- Ni2CoSe4 (C2/m): r2SCAN meta-GGA quadrupole coupling size (Co) 8.63 MHz, highest NQR line (Co) 1.73 MHz